Calculated properties

When gaseous Ge(SiMe3)Cl3 (name: trichloro(trimethylsilyl)germane) is calculated with ωB97X-D3(BJ), the r(Ge-Si) is 2.369 angstrom, the center-to-ligand Ge-Cl separation is 2.147 angstrom, the θ(Cl–Ge–Cl) is 106 ° and the Cl-Ge-Si bond angle is 113 °.